Simulation summary

- CaZnO$_{2}$ (P$\bar{4}$m2, #115), biaxial ε$_{∥}$ = -0.75%, (001) plane: MACE-MPA-0+D3(BJ) (machine-learned potential) volume 13 Å3/atom
- ordered ZnS$_{0.5}$Se$_{0.5}$ (P3m1, #156), +1.6% (0001) biaxial strain, out-of-plane dimension fixed: PET-OMat-S (machine-learned potential) elastic strain energy 5.054 meV/atom, mean in-plane normal stress in the tension-positive convention 2.208 GPa